formula, space group, case, functional, square root of the one-axis MSD of lithium atoms at 298 K calculated with the r²SCAN functional [angstrom]
monoclinic LiTa11Si24 (lithium tantalum silicide), C2, element: Li, "r²SCAN, harmonic", 0.106
LiRh31, Pm-3m, element: Li, "r²SCAN, harmonic", 0.096